crystal  symmetry  case  functional  remark  result
Hf₃Si₃N₈  R3, No. 146  -  PBEsol  -  atomic volume 11 A^3/atom
InCN₂  P6₃/mmc, No. 194  -  optB88-vdW  -  calculated electronic band gap 0.0 eV
Sc₂GaN₃  C2/m, No. 12  -  PBE  -  formation energy from the elements -1.2 eV per atom
GeSi₄C₅  I4̄, No. 82  -  SevenNet-l3i5 (machine-learned potential)  -  atomic volume 11 A^3/atom
NaCuCr₂F₈  Immm, No. 71  -  PBEsol  -  theoretical density 3.829 g cm⁻³; mean nearest-neighbour (NN) spacing 1.954 Å; cell length a 6.110 Å; unit cell dimension b 6.723 Å; lattice constant c 7.232 Å; mean distance between the copper site and the 4 closest atoms 2.059 Å
Ga3Al3NP5  Pmm2  -  PET-OMAD-S (machine-learned potential)  -  formation energy from the elements -0.4 eV per atom
defect chalcopyrite zinc indium telluride  -  at a pressure of 1.5 GPa  PBE+D3(BJ)  doubtful  electron effective mass 0.09 m0
K₅AgS₃  P6̄2m, No. 189  +3% equibiaxial strain in (0001), other strain components zero  PBEsol  -  calculated electronic band gap 1.1 eV
Al₂PAs  P4̄m2, No. 115  -  RPBE  -  atomic volume 23 A^3/atom
In3GaP3As  Pmm2  -  HSE06@PBE  -  calculated direct band gap 1.157 eV
CrFe₃O₆  R3, No. 146  -  PBE+U  -  cell length a 5.096 Å; lattice constant c 13.86 Å
AgPd6AuSn4  C2/m  -  PBEsol  -  cell length a 13.79 Å; unit cell dimension b 4.550 Å; lattice constant c 7.876 Å; theoretical density 11.60 g cm⁻³; mean nearest-neighbour (NN) spacing 2.708 Å; angle between the a and c axes of the conventional cell 124.7 deg